Computed values

Crystal, Symmetry, System, Method, Remark, "Defect formation energy of dissolved Zn, chemical potentials fixed by bulk Zn and bulk Ti [eV]"
Ti2CN, I4_1/amd, "Zn substituting for Ti (Zn_Ti), ordered phase of the alloy", RPBE on r²SCAN geometries, not checked against measurements, 4.59